DFT results

formula; symmetry; theory; remark; phonon cutoff frequency ν_max, excluding LO–TO splitting [1/cm]; ZPE [eV/atom]; molar vibrational entropy at 298 K (per mole of formula units) [J/(mol K)]
RuAl2; Fddd, no. 70; rev-vdW-DF2; -; 457; 0.049; 68.2
Cu; Fm-3m; rev-vdW-DF2; -; 246; 0.031; 32.6
Mo4O11; P21/c; rev-vdW-DF2; "has imaginary modes; its phonons are doubtful"; 957; 0.071; 289.8
PtF5 (platinum(V) fluoride); P2_1/c, no. 14; rev-vdW-DF2; open d shells are described poorly without a U; 656; 0.055; 159.0
NbI5; P-1; rev-vdW-DF2; has imaginary modes; 226; 0.017; 309.0
RuC (ruthenium monocarbide); P-6m2, no. 187; rev-vdW-DF2; has imaginary modes; 667; 0.061; 42.6
tetragonal NiZn; -; rev-vdW-DF2; -; 266; 0.032; 63.2
FeSi-type cobalt monosilicide; -; rev-vdW-DF2; -; 441; 0.051; 42.5
NbO (niobium(II) oxide); Pm-3m, no. 221; rev-vdW-DF2; has imaginary modes; 601; 0.057; 44.9
CrB-type scandium monosilicide; -; rev-vdW-DF2; -; 391; 0.047; 46.2
hP12-tungsten diboride; -; rev-vdW-DF2; -; 911; 0.087; 44.9
VF4; P21/c; rev-vdW-DF2; "has imaginary modes; open d shells are described poorly without a U"; 816; 0.058; 119.3
ZrCl3 (zirconium(III) chloride); P6_3/mcm, no. 193; rev-vdW-DF2; "has imaginary modes; open d shells are described poorly without a U"; 341; 0.031; 143.7
rhombohedral B4C; R-3m; rev-vdW-DF2; -; 1720; 0.136; 26.8
Sc2C3; I-43d, no. 220; rev-vdW-DF2; has imaginary modes; 1440; 0.074; 103.7
Ru5Si3; Pbam; rev-vdW-DF2; -; 412; 0.041; 219.5